Compound, Symmetry, System, Functional, Electron affinity [eV]
LaNiO6I, P312, "(11-20) slab, 5.2-Å-thick slab", r²SCAN, 5.67